DFT results

Q: What does DFT (r2SCAN) give for a neutral O vacancy (site 4 of 4) in BaSr2Ti3O9 (P4/mmm) (30-atom cell) (remark: doubtful: the moment doesn't fit the electron count, so bands are partly filled on this k-mesh)?
A: The net spin moment of the cell is 1.342 μB and the largest spin moment on one atom is 0.139 μB.

Task: estimate the PBEsol+D3 result for a neutral missing P atom (site 1 of 5) in B1 Ga4 P5 (R3m, No. 160) (40-atom supercell) (remark: doubtful: the moment doesn't fit the electron count, so bands are partly filled on this k-mesh).
Answer: net spin moment of the cell 0.778 μB and largest spin moment on one atom 0.174 μB

Q: What does PBEsol+SOC give for an Al-on-B substitution in bandylite (H4CuBO4Cl) (1 out of 4)?
A: The net spin moment of the cell is 3.994 μB, the largest spin moment on one atom is 0.657 μB and the largest orbital moment on one atom, in size is 0.119 μB.

Q: What does r2SCAN+rVV10 give for a S-on-O substitution (site 1 of 6) in Co1 I2 O6 (P21, No. 4) (1 out of 24)?
A: The net spin moment of the cell is 12 μB and the largest spin moment on one atom is 2.637 μB.